Calculated properties

When Ba2Pd2SeS3 [Pm] is calculated with r2SCAN, the Hill-averaged shear modulus GH is 17.38 GPa, the isotropic Young's modulus in the Voigt–Reuss–Hill (VRH) scheme is 45.95 GPa, the BaPdS2–BaPdSe2 mixing energy (Cmcm endmembers as reference) is 5.495 meV per atom, the Hill-averaged Poisson ratio is 0.322, the longitudinal sound velocity vl (polycrystalline) is 3.575 km s⁻¹ and the speed of sound (shear waves, polycrystal) is 1.832 km s⁻¹.

We ran r2SCAN+SOC on Al substituting for Si in LaScRhSi2 [I-4m2] (1 in 10) and found that its energy of substitution is 1.0 eV.

We ran r2SCAN on a neutral Cu vacancy defect (Vac(Cu)) (site 3 of 3) in popovite (Cu5As2O10) (34-atom supercell) and found that its average outward relaxation of the first-neighbor shell around the defect is 0.113 Å and its maximum host-atom displacement is 0.323 Å.

When PdNi2B [Cmcm, #63] is calculated with r2SCAN, the E_f is -0.2 eV per atom.

We ran r2SCAN on Sr4Zn [I4/mmm, #139] and found that its a-axis lattice constant is 4.044 Å and its unit-cell parameter c is 27.31 Å.

We ran HSE06 on the (100) facet of In3Al2PAs4 [Imm2, #44] (film thickness 4.1 Å) and found that its ionization potential is 5.7 eV.

We ran PBEsol on the (100) facet of MgPtIn4 [I4/mcm, #140] (film thickness 6.9 Å) and found that its theoretical band gap is 0.0 eV.

When TaCu2Co3Al3 [Amm2] is calculated with MACE-MPA-0 (machine-learned potential), the atomic volume is 13 Å³ per atom.

We ran PBEsol on MgGa2Se2Te2 [P1, #1] and found that its static k value is 11.

We ran PBEsol on Y2AuZn [Fm-3m, #225] and found that its theoretical band gap is 0.0 eV.

We ran HISS on BaAgVTe3 [P21/m, #11] (remark: doubtful) and found that its theoretical band gap is 1.0 eV.

We ran PBEsol on a neutral Se-on-Pb antisite (site 5 of 7) in Pb7SnSe3Te5 [P1] (32-atom cell) and found that its average outward relaxation of the first-neighbor shell around the defect is 0.002 Å and its maximum host-atom displacement is 0.334 Å.